Computed values

We ran GGA-PBEsol on a Nb atom occupying a Pt lattice site in Sn$_{3}$PtS$_{7}$Te (space group R3m, No. 160) (1 in 4) and found that its substitution energy is -1.28 eV.

When a (100) film of Ti$_{2}$In$_{5}$ (about 10 Å thick, with Zn for the outermost In) is calculated with HSE12s (remark: doubtful), the density of states within about 0.2 eV of the Fermi level is 0.409 states/eV per atom.

We ran r²SCAN on a Hg atom occupying an Ag lattice site in a sheet of AgAuCl$_{4}$ (1 in 6) and found that its theoretical widest gap near the Fermi level is 0.976 eV and its theoretical gap between filled and empty levels is 0.000 eV.

We ran PBEsol+DMFT on NbS (space group P3m1, No. 156) and found that its largest lasting moment of a d shell in the paramagnet is 0.141 μB and its largest instantaneous moment of a d shell is 1.718 μB.